HSE06 hybrid DFT predicts that YBi5Sc2O12 (space group P1) has a photon energy at which the absorption coefficient reaches 10 μm⁻¹ of 4.082 eV, a reflectance (589 nm) of 16.13 %, an index of refraction n for 589 nm light of 2.342, an extinction coefficient at 589 nm of 0.000, an index of refraction n for 193 nm light of 2.526 and an extinction coefficient at 193 nm of 1.502.
DFT (PBEsol) gives ordered Cs1.5K0.5H2SSe (space group P1) a photon energy at which the absorption coefficient reaches 10 μm⁻¹ of 3.710 eV, a reflectance (589 nm) of 10.57 %, an index of refraction n for 589 nm light of 1.963, an extinction coefficient at 589 nm of 0.000, an index of refraction n for 193 nm light of 2.100 and an extinction coefficient at 193 nm of 0.677.
rSCAN gives clausthalite (PbSe) a photon energy at which the absorption coefficient reaches 10 μm⁻¹ of 1.666 eV, a reflectance (589 nm) of 50.15 %, an index of refraction n for 589 nm light of 5.528, an extinction coefficient at 589 nm of 1.318, an index of refraction n for 193 nm light of 0.818 and an extinction coefficient at 193 nm of 1.398. Experimentally, it has a refractive index of 4.54 (NaCl-type, at 6000 nm).
LAK gives Sr4SnPbS6 (space group C2) a photon energy at which the absorption coefficient reaches 10 μm⁻¹ of 2.907 eV, a reflectance (589 nm) of 21.49 %, an index of refraction n for 589 nm light of 2.729, an extinction coefficient at 589 nm of 0.000, an index of refraction n for 193 nm light of 1.586 and an extinction coefficient at 193 nm of 1.422.
DFT (PBEsol) gives InGaZnO4 (space group Cm) a photon energy at which the absorption coefficient reaches 10 μm⁻¹ of 3.217 eV, a reflectance (589 nm) of 14.82 %, an index of refraction n for 589 nm light of 2.235, an extinction coefficient at 589 nm of 0.177, an index of refraction n for 193 nm light of 2.218 and an extinction coefficient at 193 nm of 0.625.
r2SCAN meta-GGA predicts that ordered MgSn1.5Ge0.5O3 (space group Cm) has a photon energy at which the absorption coefficient reaches 10 μm⁻¹ of 2.718 eV, a reflectance (589 nm) of 18.57 %, an index of refraction n for 589 nm light of 2.514, an extinction coefficient at 589 nm of 0.000, an index of refraction n for 193 nm light of 1.739 and an extinction coefficient at 193 nm of 1.182.
r2SCAN meta-GGA gives Be8Se5O3 (space group Cm) a photon energy at which the absorption coefficient reaches 10 μm⁻¹ of 4.463 eV, a reflectance (589 nm) of 17.47 %, an index of refraction n for 589 nm light of 2.436, an extinction coefficient at 589 nm of 0.000, an index of refraction n for 193 nm light of 3.079 and an extinction coefficient at 193 nm of 1.319.
DD-r²SCANH gives BaAl2O4 (space group P21/m) a photon energy at which the absorption coefficient reaches 10 μm⁻¹ of 7.484 eV, a reflectance (589 nm) of 7.280 %, an index of refraction n for 589 nm light of 1.739, an extinction coefficient at 589 nm of 0.000, an index of refraction n for 193 nm light of 1.950 and an extinction coefficient at 193 nm of 0.006. In the lab, BaAl2O4 (P63) shows a refractive index of 1.683 (at 589 nm).
r2SCAN meta-GGA gives ordered Rb0.5Na2.5As (space group P3m1) a photon energy at which the absorption coefficient reaches 10 μm⁻¹ of 1.801 eV, a reflectance (589 nm) of 29.65 %, an index of refraction n for 589 nm light of 3.173, an index of refraction n for 193 nm light of 0.757 and an extinction coefficient at 193 nm of 1.382.
HSE06 hybrid DFT predicts that BaAu2GeS2Se2 (space group P21212) has a photon energy at which the absorption coefficient reaches 10 μm⁻¹ of 3.257 eV, a reflectance (589 nm) of 19.65 %, an index of refraction n for 589 nm light of 2.592, an extinction coefficient at 589 nm of 0.014, an index of refraction n for 193 nm light of 2.354 and an extinction coefficient at 193 nm of 1.702.
HSE06 hybrid DFT predicts that BaYAuTe3 (space group Cmcm) has a photon energy at which the absorption coefficient reaches 10 μm⁻¹ of 2.705 eV, a reflectance (589 nm) of 29.83 %, an index of refraction n for 589 nm light of 3.398, an extinction coefficient at 589 nm of 0.167, an index of refraction n for 193 nm light of 1.748 and an extinction coefficient at 193 nm of 1.849.
DFT (PBEsol) gives Y5BiSc2O12 (space group P1) a photon energy at which the absorption coefficient reaches 10 μm⁻¹ of 3.904 eV, a reflectance (589 nm) of 15.01 %, an index of refraction n for 589 nm light of 2.265, an extinction coefficient at 589 nm of 0.000, an index of refraction n for 193 nm light of 2.456 and an extinction coefficient at 193 nm of 1.350.